First-principles data

beta-zirconium monosilicide (110) [Cmcm], 10.5 Å film by DFT-PBEsol => WF 2.8 eV
FeB-type titanium monosilicide (001) [Pnma], 10.0 Å film by WC => WF 4.1 eV